a free-standing (112) film of 8 cation layers cut from tetragonal (P42/nmc) ZrO2, indexed on a 3.6 × 3.6 × 5.2 Å cell, with 1 HCl taken up on each face per 37 Å² cell by PBEsol on r²SCAN+rVV10 geometries (remark: not checked against measurements) => energy of the parent bulk crystal relative to the bulk monoclinic (P21/c) phase 78.7 meV per cation
a free-standing (111) film of 5 cation layers cut from polar orthorhombic (Pca21) Hf0.5Zr0.5O2, polar axis c, Hf and Zr in alternate planes, with 4 × (O replaced by NH) on each face per 45 Å² cell by r²SCAN+rVV10 (remark: not checked against measurements) => energy of the parent bulk crystal relative to the bulk monoclinic (P21/c) phase 38.7 meV per cation
T-phase (P42/nmc) HfO₂ (001) film with 2 layers of metal ions and vacuum on both sides, Miller indices referred to a 3.6 × 3.6 × 5.2 Å cell, clean surface, symmetry-constrained by PBEsol on r²SCAN+rVV10 geometries (remark: not checked against measurements) => energy of the parent bulk crystal relative to the bulk monoclinic (P21/c) phase 134.8 meV per cation